First-principles data

Formula	Space group	Case	Functional	Remark	Result
Pt2IrNb3	P4/mmm, #123	-	vdW-DF-C09	doubtful: it includes the strain energy of another functional's geometry	ΔHf -0.64 eV per atom
ZnAg4Au5	P4/mmm, #123	(110) surface, 8.1 Å slab	r²SCAN+SOC	doubtful	DOS within ~0.2 eV of EF 0.272 states/eV per atom
CoRu4Ta2Ti3	P4mm, #99	(110) surface, 8.6 Å slab	DFT-r2SCAN	-	vacuum work function 4.55 eV
CoMn3Si4	R3, #146	-	DFT-r2SCAN	-	DOS within ~0.4 eV of EF 0.482 states/eV per atom; degree of spin polarisation around EF -48.80 %; maximum local spin moment 2.171 μ_B
MoYN3	Ama2, #40	(100) surface, 11.2 Å slab	mBEEF	-	ionisation energy 4.75 eV
NbCoGe	P63mc	-	MACE-MPA-0 (machine-learned potential)	-	bulk modulus 208 GPa
Ag2ZnSiS4	Pmn21	-	DFT-r2SCAN	-	average electron effective mass 0.23 mₑ
CoPd3	P4/mmm	Ag substituting for Pd (next to 12 Pd), 1 in 24	DFT-r2SCAN	doubtful: the cells may be in different spin or electronic states, so their differences needn't come from the stated change	DOS within ~0.4 eV of EF 0.856 states/eV per atom; degree of spin polarisation around EF -53.78 %; M_tot per cell 24.35 μ_B; maximum local spin moment 2.329 μ_B
Ti3Bi	C2/c	Hf substituting for Ti (10-fold site), 1 in 24	DFT-PBEsol	-	DOS within ~0.4 eV of EF 1.068 states/eV per atom
Al2InAs2Sb	Pm, #6	indium-site tin (next to 3 As and 1 Sb), sublattice concentration 1/4	DFT (LDA)	-	theoretical HOMO-LUMO gap 0.000 eV
A15 Nb3Pt	Pm-3n	Mg substituting for Pt, 1 in 8	SCAN+rVV10	doubtful: it includes the strain energy of another functional's geometry	ΔE_sub 2.97 eV
CuAuNi2	I-4m2, #119	(100) surface, 5.5 Å slab	DFT-PBEsol	-	mean nearest-neighbour (NN) spacing 2.529 Å; slab thickness d between the centres of the outermost atoms 3.818 Å; closest atom–atom distance 2.504 Å